We ran transition-state theory on r²SCAN+rVV10 on the reaction O-H* + Hf(NEtMe)4 → O-Hf(NEtMe)3* + HNEtMe (Hf(NEtMe)4 = tetrakis(ethylmethylamido)hafnium) on OH-terminated amorphous HfO2 (6.7 OH nm⁻²) (1.19 nm² periodic slab, gas held at 10 Pa) (remark: this method missed its lab check on sticking probabilities; an upper limit; one patch of a glass that a learned potential made) and found that its log10 of the reactive sticking coefficient at 250 °C is 0.0.